Computed values

We ran hybrid DFT (HSE06) on Ge4Sb2S7 in R-3m and found that its calculated energy band gap is 0.57 eV.

We ran DFT-LDA on MgHgZn4Te6 in P3m1 and found that its calculated energy band gap is 0.64 eV.